Calculated properties

At the r2SCAN level, AlCu3NiCa (Amm2) shows a bulk resistivity at room temperature of 11.4 uOhm cm. At the phonons alone in PBEsol, at 300 K level, ThLa3 (P4/mmm) shows an electron λ_mfp(300 K) of 1.4 nm.